Simulation summary

According to HSE06, AgSbF6 (space group R-3) has a calculated least direct gap of 3.81 eV, a calculated band gap with spin-orbit coupling of 3.71 eV and a calculated least direct gap with spin-orbit coupling of 3.71 eV.
According to HSE06, C13H10BrF3N2O2 (space group P-1) has a calculated least direct gap of 3.52 eV and a calculated band gap with spin-orbit coupling of 3.50 eV.
According to HSE06, NbNd2KO6 (space group C2/m) (remark: 4f levels left out) has a calculated least direct gap of 5.26 eV.
According to HSE06, Cr4BiAgO14 (space group I4) has a calculated least direct gap of 3.21 eV, a calculated band gap with spin-orbit coupling of 3.00 eV and a calculated least direct gap with spin-orbit coupling of 3.03 eV.